zirconium germanate (I-4m2, tetragonal), (100) facet, film 3.9 angstroms in thickness / GGA-PBE / IP 7.7 eV
yttrium indium oxide (C2/m, monoclinic) / GGA-PBE / average distance between Y and its 6 nearest neighbours 2.314 Å
InAlSb2 (R3m), Sn substituting for Al, under +0.75% of biaxial strain in the (0001) plane ({111} on the underlying cubic axes), 14.3% Sn / GGA-PBEsol / length of lattice vector a 4.518 Å / c lattice constant 22.06 Å / ⟨dNN⟩ (dopant site, 4-fold coordination) 2.897 Å / relative change in mean atomic volume 0.854 %
Nb2Ta4N3 (Cm, monoclinic) / r²SCAN / electronic density of states near the Fermi level (within about 0.4 eV) 0.359 states/eV per atom
Ti2NiMnO6 (R3, rhombohedral) / GGA-PBEsol (remark: not the ground state) / atomic volume 10 Å^3/atom
Bi2Sb2SSe5 (C2/m) / PBE+D3(BJ) / crystal density 6.760 g/cc / nearest-neighbor distance averaged over all atoms 2.831 Å / length of lattice vector a 18.85 Å / b-axis length 4.058 Å / c lattice constant 7.041 Å / lattice parameter β (conventional cell) 96.96 deg
ZrHf3N4 (Imm2, orthorhombic), (100) facet, film 7.9 angstroms in thickness / GGA-PBE / specific surface energy 2.5 J/m²
MgCdHg2Te4 (Pmm2) / r²SCAN / atomic volume 35 Å^3/atom